Simulation summary

- Sc2GeO5 in C2/c: r2SCAN meta-GGA bulk modulus 154 GPa
- Cd3Zn3S2Se4 in P3m1, neutral sulfur vacancy (next to 4 Cd), 48-atom host supercell: HSE06 hybrid DFT mean outward shift of the defect site's first shell of neighbours -0.330 Å, largest shift of a host atom 0.716 Å
- Li2TlCl3 in Immm, (010) surface, 7.7 Å film: r²SCAN+SOC surface energy 0.2 J/m²
- SrCa3Zn8 in P3m1, neutral hydrogen interstitial, 36-atom host supercell: DFT-LDA density of states within about 0.4 eV of the Fermi level 0.454 states/eV per atom
- AgTe3I in Pmna, As substituting for Te (3-fold site), 1 in 24: r²SCAN+D3(BJ) (remark: doubtful: it includes the strain energy of another functional's geometry) substitution energy 0.8 eV
- In3AlAs2Sb2 in P3m1, selenium dopant on an antimony site (site 2 of 2), 1 out of 8: r2SCAN meta-GGA (remark: doubtful) substitution energy -0.4 eV
- MgCd2ZnTe3S in Cm: PET-OMAD-S (machine-learned potential) shear modulus (Hill average) 14.96 GPa, Young's modulus (Hill average) 40.30 GPa, highest zone-centre vibration of the computed cell 310.6 cm⁻¹, energy of mixing from MgCd2ZnTe4 and MgCd2ZnS4 in the P-42m structure 26.94 meV/atom, Poisson's ratio (Hill average) 0.347, longitudinal speed of sound in a polycrystal 3.540 km/s
- Ba3Ti2MnO9 in P-3m1: DD-RSH-CAM calculated widest gap near the Fermi level 3.091 eV, calculated gap between filled and empty levels 3.091 eV, largest spin moment on one atom 3.057 μB